Computed values

## iridium (Fm3̄m), fluorine interstitial defect, most stable position, F coordination: 4 Ir
DFT-r2SCAN results
d_min(F-Ir): 2.01 Å
separation of the fluorine atom from the closest ideal F-neighboring iridium lattice site: 1.67 Å

## iridium oxide (P4₂/mnm), interstitial fluorine diffusion, highest-lying saddle-point configuration for fluorine migration in the [001] direction, with 4 Ir and 5 O beside the migrating atom
DFT-r2SCAN results
d_min(F-Ir): 2.12 Å
d_min(F-O): 2.12 Å
separation of the fluorine atom from the closest ideal F-neighboring oxygen lattice site: 1.58 Å
F jump distance: 1.63 Å